compound & case & method & remark & ¹¹⁵In C_Q [MHz] \\
\hline
amorphous InGaZnO4 of low density (5.24 g/cm³) & In atom (bonded to 6 O at 2.09 to 2.63 Å), defect-free, quenched sample 4 & LAK on r2SCAN geometries & such values missed their lab check, which had only other elements; a learned potential made the glass & -117 \\